Q: What does DFT-r2SCAN give for Hf3VRu4 (#123)?
A: The nearest neighbours (V–Ru) is 2.68 Å and the nearest neighbours (Hf–Ru) is 2.76 Å.

Q: What does DFT-r2SCAN give for K4HgNp3O12 (#229)?
A: The nearest neighbours (Np–O) is 1.92 Å, the nearest neighbours (Hg–O) is 2.35 Å and the nearest neighbours (K–O) is 3.02 Å.

Q: What does r²SCAN+U give for ZnCoCm2O6 (#148)?
A: The nearest neighbours (Co–O) is 1.88 Å, the nearest neighbours (Zn–O) is 2.05 Å and the nearest neighbours (Cm–O) is 2.33 Å.

Q: What does DFT-r2SCAN give for MnRh4Sn2 (R-3m)?
A: The nearest neighbours (Rh–Sn) is 2.62 Å and the nearest neighbours (Mn–Rh) is 2.65 Å.

Task: estimate the DFT-r2SCAN result for Sc2Pd2Al (#15).
Answer: nearest neighbours (Pd–Al) 2.54 Å and nearest neighbours (Sc–Pd) 2.74 Å

Task: estimate the r²SCAN+rVV10 result for C8H12N2S2Zn2 (#36).
Answer: nearest neighbours (N–H) 1.02 Å, nearest neighbours (H–C) 1.08 Å, nearest neighbours (C–C) 1.39 Å, nearest neighbours (N–Zn) 2.10 Å and nearest neighbours (Zn–S) 2.30 Å

Task: estimate the r²SCAN+rVV10 result for Cs6I3Br2F (#12).
Answer: nearest neighbours (Cs–F) 3.13 Å, nearest neighbours (Cs–Br) 3.57 Å and nearest neighbours (Cs–I) 3.71 Å

Q: What does DFT-r2SCAN give for SrMgGa2Si (#44)?
A: The nearest neighbours (Ga–Si) is 2.46 Å, the nearest neighbours (Ga–Ga) is 2.66 Å, the nearest neighbours (Mg–Si) is 2.68 Å and the nearest neighbours (Sr–Si) is 3.35 Å.

Q: What does DFT-r2SCAN give for Sc12Co5Al (#71)?
A: The nearest neighbours (Co–Co) is 2.18 Å, the nearest neighbours (Sc–Co) is 2.49 Å and the nearest neighbours (Sc–Al) is 3.02 Å.

Task: estimate the r²SCAN+U result for RbFe3P3O8F6 (#15).
Answer: nearest neighbours (P–O) 1.48 Å, nearest neighbours (P–F) 1.56 Å, nearest neighbours (Fe–O) 2.00 Å, nearest neighbours (Fe–F) 2.02 Å and nearest neighbours (Rb–O) 2.94 Å

Q: What does r²SCAN+rVV10 give for C14H13BN6ORuS (#2)?
A: The nearest neighbours (Ru–C) is 1.82 Å.

Q: What does DFT-r2SCAN give for CaSc2In3 (#123)?
A: The nearest neighbours (Sc–In) is 3.08 Å and the nearest neighbours (Ca–In) is 3.30 Å.

Q: What does DFT-r2SCAN give for ScRuRhAl (#47)?
A: The nearest neighbours (Ru–Al) is 2.67 Å and the nearest neighbours (Sc–Rh) is 2.67 Å.

Task: estimate the r²SCAN+rVV10 result for RbInSb (#12).
Answer: nearest neighbours (In–Sb) 2.92 Å and nearest neighbours (Rb–Sb) 3.48 Å

Task: estimate the DFT-r2SCAN result for HfAgSi (P-6m2).
Answer: nearest neighbours (Ag–Si) 2.50 Å and nearest neighbours (Hf–Ag) 2.95 Å

Q: What does DFT-r2SCAN give for AuInAl (#129)?
A: The nearest neighbours (Au–Al) is 2.59 Å and the nearest neighbours (Au–In) is 2.85 Å.

Q: What does DFT-r2SCAN give for WMo2Cr3 (Cmmm)?
A: The nearest neighbours (Mo–Cr) is 2.60 Å and the nearest neighbours (W–Cr) is 2.61 Å.

Q: What does DFT-r2SCAN give for Ta2V3Pt (P63/mmc)?
A: The nearest neighbours (V–V) is 2.38 Å, the nearest neighbours (V–Pt) is 2.59 Å and the nearest neighbours (Ta–Pt) is 2.93 Å.

Q: What does DFT-r2SCAN give for Co5Ni3Al18 (#8)?
A: The nearest neighbours (Co–Al) is 2.36 Å and the nearest neighbours (Ni–Al) is 2.36 Å.

Task: estimate the r²SCAN+rVV10 result for BaSrMgAsP (#36).
Answer: nearest neighbours (Mg–P) 2.60 Å, nearest neighbours (Mg–As) 2.79 Å, nearest neighbours (Sr–P) 3.01 Å and nearest neighbours (Ba–P) 3.14 Å

Task: estimate the r²SCAN+rVV10 result for C10H10CoN4O4 (P21/c).
Answer: nearest neighbours (C–H) 1.08 Å, nearest neighbours (C–O) 1.26 Å, nearest neighbours (C–N) 1.32 Å and nearest neighbours (Co–O) 2.09 Å

Q: What does DFT-r2SCAN give for SrPuO2(SeO3)2 (#2)?
A: The nearest neighbours (Se–O) is 1.67 Å, the nearest neighbours (Pu–O) is 1.74 Å and the nearest neighbours (Sr–O) is 2.45 Å.

Q: What does DFT-r2SCAN give for Cu3Au2 (#12)?
A: The nearest neighbours (Cu–Au) is 2.62 Å.

Q: What does DFT-r2SCAN give for Ti2RhPdGa2 (#187)?
A: The nearest neighbours (Pd–Ga) is 2.54 Å, the nearest neighbours (Rh–Ga) is 2.54 Å and the nearest neighbours (Ti–Ti) is 2.54 Å.

Q: What does DFT-r2SCAN give for Y3IrO (Cmcm)?
A: The nearest neighbours (Y–O) is 2.38 Å and the nearest neighbours (Y–Ir) is 2.86 Å.

Q: What does DFT-r2SCAN give for LaPdO3 (#167)?
A: The nearest neighbours (Pd–O) is 2.07 Å and the nearest neighbours (La–O) is 2.39 Å.

Q: What does r²SCAN+rVV10 give for Rb2Bi2NpS6 (#12)?
A: The nearest neighbours (Np–S) is 2.70 Å, the nearest neighbours (Bi–S) is 2.81 Å and the nearest neighbours (Rb–S) is 3.32 Å.

Task: estimate the DFT-r2SCAN result for Ti2Nb (Pmmn).
Answer: nearest neighbours (Ti–Ti) 2.75 Å and nearest neighbours (Ti–Nb) 2.77 Å

Q: What does DFT-r2SCAN give for Ba3Y2MoO9 (#71)?
A: The nearest neighbours (Mo–O) is 1.92 Å, the nearest neighbours (Y–O) is 2.10 Å and the nearest neighbours (Ba–O) is 2.86 Å.

Task: estimate the DFT-r2SCAN result for YRh2In (P4/mmm).
Answer: nearest neighbours (Rh–In) 2.86 Å and nearest neighbours (Y–Rh) 2.86 Å

Q: What does r²SCAN+rVV10 give for Ag2ZnI3Br (#31)?
A: The nearest neighbours (Zn–Br) is 2.42 Å, the nearest neighbours (Zn–I) is 2.61 Å and the nearest neighbours (Ag–Br) is 2.74 Å.

Q: What does r²SCAN+rVV10 give for GaSe2 (#2)?
A: The nearest neighbours (Ga–Se) is 2.35 Å.